{"compound": "rutile-structured TiO2 with Ti-site co-substitution of 1 La and 1 P per 8-f.u. supercell", "system": "energetically most favorable arrangement found, stress-free (P1), referred to the ideal rutile cell with a ≤ b", "method": "LDA", "remark": "not checked against measurements; the rutile cell is partly reconstructed", "lattice parameter a [angstrom]": 4.601, "b [angstrom]": 5.353, "lattice constant c [angstrom]": 2.870, "formula unit volume Vfu [Å3]": 34.73, "largest absolute difference between a cell angle and 90° [°]": 10.1}
{"compound": "the gas-phase dissociative ionization e⁻ + NBr3 → NBr2 + Br⁺ + 2 e⁻", "method": "CCSD(T)//ωB97X-D3(BJ)", "remark": "not checked against measurements", "thermochemical onset at 0 K [eV]": 12.85}
{"compound": "surface reaction cyclo[CH2CH2CH2CH2CH](ads) → cyclo[CH2CH2CH2CHCH](ads) + H(ads) on IrAl(110) with mixed Al/Ir termination", "method": "r2SCAN+rVV10//rev-vdW-DF2", "remark": "not checked against measurements", "surface reaction energy ΔE, each adsorbate in its own cell [eV]": -0.96}
{"compound": "dissociative attachment process e + Si(CF3)F2 → F + Si(CF3)F⁻ in the gas phase", "method": "r2SCAN-D4//ωB97X-D3(BJ)", "remark": "not checked against measurements", "thermochemical onset at 0 K [eV]": 3.71}